According to PBE+D3(BJ), AuCu3Sn4 (C2) has a density of states within about 0.4 eV of the Fermi energy of 0.321 states/eV per atom.